DFT results

monoclinic AlB2N2P [No. 8] | HSE | computed smallest direct gap 2.419 eV
cubic silicon nitride (Si3N4) [No. 227], at the lattice parameters of Ge3N4 | PBE0@PBE | computed band gap 4.64 eV [lab value: unstrained Si3N4 (amorphous): band gap = 5.0 eV (approximate value)]
tantalum disulfide (TaS2), two-dimensional structure | BLYP | lowest optical phonon at the zone centre (negative if imaginary) 163.5 cm⁻¹
hexagonal B2NP [No. 187] | PET-MAD-S 1.6+D3(BJ) (machine-learned potential) | elastic constant C44 8.77 GPa | Poisson's ratio (Hill average) 0.301
Pb2ZrTiO6 [P4mm] | PET-OMAD-S+D3(BJ) (machine-learned potential) | volume 13.1 Å³/atom
hexagonal Ba2Hf2P3Cl3 [No. 187], (0001) plane strained biaxially by -3% | GGA-PBEsol | computed band gap 0.00 eV
hexagonal Co6TiSiGe5 [No. 183] | MACE-MPA-0 (machine-learned potential) | formation energy -0.31 eV/atom
NaLiMn2Te4 [Pm] | MACE-MPA-0 (machine-learned potential) | volume 30.1 Å³/atom
HfGe [Fm-3m] | GGA-PBE | density of states within about 0.2 eV of the Fermi level 0.269 states/eV per atom | mean Fermi velocity 4.889 10⁵ m/s
tetragonal niobium pentafluoride (NbF5) [No. 87] | PBE+D3(BJ) (remark: without LO-TO splitting) | highest zone-center phonon 679 cm-1
orthorhombic V2TaNbO8 [No. 71] | SevenNet-0 (machine-learned potential) | volume 11.7 Å³/atom
triclinic Si6Ge3CSn2 [No. 1], (010) plane strained biaxially by +2% | PET-MAD-S 1.6 (machine-learned potential) | energy relative to the unstrained cell 8.500 meV/atom | mean in-plane stress, positive in tension 3.195 GPa